Calculated properties

* gas-phase dissociative electron attachment e⁻ + Ga(CH2tBu)Cl2 → Ga(CH2tBu)Cl⁻ + Cl: ωB97M-V//ωB97X-D3(BJ) (remark: not checked against measurements) thermochemical threshold at 0 K 2.44 eV
* restructured a-Si3N4 with NH2 and NH groups after substituting Cl for 3.4 NH2 groups per nm², 1.16 nm² surface cell: r²SCAN+rVV10 (remark: a rebuilt layer, which a real surface needn't reach; one patch of a glass that a learned potential made) q_Cl from Bader charge analysis, averaged over added Cl with 1 Si in the first coordination shell -0.79 e, average Cl–Si bond length of added Cl bonded to 1 Si 2.063 Å
* Rh4F20 (solid), molecular crystal, space group P21/c, Z = 2 in the primitive cell: r²SCAN-D4//rev-vdW-DF2 (remark: the same calculation in rev-vdW-DF2 missed its lab check on differences between like compounds; melting and decomposition are ignored; the crystal's vibrations may need more k-points; a free molecule has an imaginary mode; a free molecule's electronic state is unsure) base-10 logarithm of the vapor pressure in Pa at 25 °C -3.9, base-10 logarithm of the vapor pressure in Pa at 50 °C -2.2, base-10 logarithm of the vapor pressure in Pa at 100 °C 0.5, base-10 logarithm of the vapor pressure in Pa at 150 °C 2.6, subl. temp. (VP = 1 mmHg) 411 K
* gas-phase reaction HfCpCl3 + Si(O)(OSiH3)2 → Hf(OSi(OSiH3)2(cyclo[CHCHCHCHCH]))Cl3, second reactant: a molecular model of a silanone, which is an Si=O; surface modeled: silica: ωB97X-D3(BJ) (remark: the new group bends back onto the metal, which a surface may not allow) Hirshfeld atomic charge q(Hf) in the product 0.67 e, partial charge on the reaction-site silicon of the product (Hirshfeld) 0.56 e
* amorphous InGaZnO4 (cooled at 270 K/ps), In atom (neighbours O at 2.05, 2.10, 2.10, 2.18 and 2.35 Å; H at 2.30 Å; nearest metal Zn at 3.15 Å; 2.3 Å from the defect) at interstitial H (charge 0; as H on metal; nearest metals Zn at 1.8 Å, Zn at 2.0 Å, In at 2.3 Å, Ga at 2.7 Å and Ga at 3.1 Å): LAK on r²SCAN geometries (remark: a learned potential made the glass; the isotropic part lacks core polarization; this form is never the stable one in HSE06) ¹¹⁵In isotropic hyperfine coupling constant -103 MHz, smallest-magnitude principal value of the ¹¹⁵In hyperfine tensor -100 MHz, intermediate-magnitude principal value of the ¹¹⁵In hyperfine tensor -101 MHz, principal value of A(¹¹⁵In) with the largest magnitude -108 MHz
* chlorine incorporated in place of oxygen in an amorphous oxide of In, Ga and Zn in the atomic ratio 1:1:2, averaged over sites, Fermi level at EC, chemical potentials from ½Cl2 and ½O2: r²SCAN (remark: a learned potential made the glass; not checked against measurements) defect formation energy E^f[X^q] for q = +1 1.32 eV
* gaseous CoCp(CO)(OH2): ωB97M-V//PBE0-D3(BJ) (remark: a ground state's spin is unsure) multiplicity (2S + 1) of the ground state 3
* alpha-cristobalite SiO2 (101) surface, single silanol coverage 4.9 /nm², reaction O-SiH2(NEt2)* + O → O-SiH(NEt2)* + OH (hydrogen abstraction by a radical; following O-H* + SiH2(NEt2)2 → O-SiH2(NEt2)* + HNEt2; the grafted Si is bonded to one O of the surface), 1.63 nm² surface cell: r²SCAN+rVV10 (remark: the saddle may be that of another motion) Bader partial charge of the reacting silicon atom at the transition state 3.05 e, Bader partial charge of the reacting hydrogen atom at the transition state -0.68 e, Bader partial charge of the reacting oxygen atom at the transition state -0.05 e
* amorphous In-Ga-Zn oxide (In:Ga:Zn = 2:1:1), Ga atom (bonded to 4 O at 1.81 to 1.88 Å), defect-free, quenched sample 2: LAK on r²SCAN geometries (remark: such values missed their lab check; a learned potential made the glass; the sign means little, as η is near 1) ⁷¹Ga quadrupole coupling C_Q (eQV_zz/h) 14.9 MHz
* gas-phase dissociative electron attachment e⁻ + ZnMe(hmds) → ZnMe + hmds⁻, hmds: bis(trimethylsilyl)amido: B2GP-PLYP-D3(BJ)//ωB97X-D3(BJ) (remark: not checked against measurements) thermochemical threshold at 0 K 1.55 eV
* bare Ru(0001), Cl atom (in C10H10ClHf; bonded to Hf, and to Ru of the surface) of reacted HfCp2Cl2 (split into C10H10ClHf (on Ru) and Cl (on Ru)), coverage 0.99 per nm²: r²SCAN ΔSCF on r²SCAN+rVV10 geometries (remark: not checked against measurements; other products may be lower) core-level Cl 2p3/2 binding-energy shift (relative to Cl bonded to Hf in gaseous HfCp2Cl2, after adding the adsorbate-free surface's work function) -0.15 eV, initial-state part of the Cl 2p3/2 shift (relative to Cl bonded to Hf in gaseous HfCp2Cl2, after adding the adsorbate-free surface's work function) 2.33 eV, final-state (screening) part of the Cl 2p3/2 shift (relative to Cl bonded to Hf in gaseous HfCp2Cl2, after adding the adsorbate-free surface's work function) -2.48 eV
* polar Pca2₁ phase of HfO2 with 6.25 cat.% Ca and compensating vacancies on 3.12% of O sites, (111) film with εxx = εyy = -2% in the film plane, one quasirandom Hf30Ca2O62 supercell, monodomain, index 1 for the long axis, index 3 for the polarization direction relative to fluorite: PBEsol (remark: not checked against measurements) piezoelectric tensor element e33 -1.50 C/m2, piezoelectric tensor element e31 -0.83 C/m2, piezoelectric tensor element e32 -1.52 C/m2, piezoelectric tensor element e15 -0.15 C/m2, piezoelectric tensor element e24 0.59 C/m2
* diamond cubic Si in Fd-3m, substitutional In dopant (InSi), spin-1/2 center with charge 0, near-Cs symmetry: r²SCAN on HSE06 geometries (remark: the cell is far too small for this state) net spin magnetization summed over all In sites 0.05 electrons, net spin magnetization summed over all Si sites 0.95 electrons
* Ti2InC MAX phase: r²SCAN + spin-orbit coupling (remark: not checked against measurements) ħ²ω_p² (Drude, E ∥ a) 17.9 eV², squared Drude plasma frequency (ħω_p)² along c 3.23 eV²
* the reaction AlHCl2* → AlCl2* + H* on Al-terminated θ-CuAl2(001): harmonic transition-state theory on optB88-vdW//rev-vdW-DF2 (remark: the same calculation in rev-vdW-DF2 missed its lab check on barriers) lg(k_fwd/s⁻¹) at 200 °C 9.4, lg(k_fwd/s⁻¹) at 300 °C 10.1, lg(k_fwd/s⁻¹) at 400 °C 10.5, log10 of the site-normalized backward rate constant in s⁻¹ at unit coverages, 300 °C 10.2, log₁₀ of the surface reaction probability per collision from the gas phase at 300 °C 0.0
* gaseous Fe(C4H6), name: (butadiene)iron: r²SCAN-D4//ωB97X-D3(BJ) (remark: the triplet is spin-contaminated, so the true gap may differ much) electronic energy of the triplet state with respect to the quintet state 0.39 eV